MnIrNiIn (space group F4̄3m) was studied in revPBE, where its mean density of states in a window of roughly ±0.2 eV centred on EF equals 0.604 states/eV per atom, its mean carrier speed at the Fermi energy equals 3.990 10⁵ m/s, its near-EF spin polarization equals -25.29 % and its largest local magnetic moment (spin contribution) equals 3.588 Bohr magnetons.

Within rVV10, Ge₂C₃ (space group R3m) (at 6 GPa) is found to have a mean density of states in a window of roughly ±0.2 eV centred on EF of 0.157 states/eV per atom.